Q: What does DFT-PBEsol give for tetragonal TiTaV2Ge2 (P4mm, tetragonal)?
A: The elastic constant C33 is 366.6 GPa, the elastic constant C44 is 69.25 GPa and the Poisson's ratio (Hill average) is 0.380.